At the DFT (PBEsol) level, Au3Li4 in Immm shows a volume of 14.6 Å3/atom.
At the GW (G₀W₀@HSE06) level, monoclinic CdZrSi2O7 in #5 (uniaxial strain ε = -4.5% along [100]) shows a calculated lowest direct band-gap energy E_dir of 6.576 eV.
At the DFT (r2SCAN) level, orthorhombic Mo3CoPt2Ni2 in #47 shows an electronic density of states near the Fermi level (within about 0.2 eV) of 0.822 states/eV per atom, a spin polarization P close to the Fermi level of 13.70 % and a largest on-site spin moment of 1.776 μ_B.
At the PET-OMAD-S (machine-learned potential) level, tetragonal La5Se4S in #139 shows a lowest zone-center optical phonon frequency (negative if imaginary) of 19.12 cm-1.
At the DFT (PBEsol) level, Mg2CdZnO4 in P3m1 (remark: doubtful) shows a mean electronic dielectric constant ε∞ of 4.459 and a polarization-averaged long-wavelength refractive index of 2.112.
According to hybrid DFT (HSE06), orthorhombic Cr2Au5Si in #55 (remark: not the ground state) has a calculated band gap of 0.00 eV.
According to GLLB-SC, C16H10HgN4O2 in P-1 (at 1.5 GPa) has a calculated band gap of 2.69 eV.
At the SevenNet-l3i5 (machine-learned potential) level, trigonal Zr3TiAs4 in #156 shows a Voigt–Reuss–Hill shear modulus of 49.65 GPa, an aggregate Young's modulus Y (VRH) of 129.9 GPa, an elastic constant C11 of 155.1 GPa, an elastic constant C12 of 77.19 GPa, an elastic constant C13 of 98.68 GPa and an elastic constant C33 of 164.0 GPa.